Computed values

Crystal  Case  Theory  Remark  G(reactant complex) − G(separated reactants) at 25 °C [kJ mol⁻¹]  ΔG$_{TS1}$ referenced to the separate reactants (Si–O bond making and H transfer, T = 25 °C) [kJ mol⁻¹]  Free-energy difference at 25 °C (first intermediate, an adduct, minus separated reactants) [kJ mol⁻¹]  Gibbs free energy change from the isolated reactants to the second transition state (hydrogen transfer) at 25 °C [kJ mol⁻¹]  ΔG(separated reactants → adduct Int2) at 25 °C [kJ mol⁻¹]  Gibbs free energy of the product complex relative to the separated reactants at 25 °C [kJ mol⁻¹]
water attack facilitated by NH$_{3}$(aq) on the SiN_x model cluster SiH(OH)$_{2}$-NHSiH$_{3}$ with rupture of the Si–N bond  3 further explicit waters, etchant at 1 mol/L, associative path  ωB97M-V/C-PCM//B3LYP-D4  this method missed its lab check  28.0  56.9  46.8  60.7  31.8  -4.4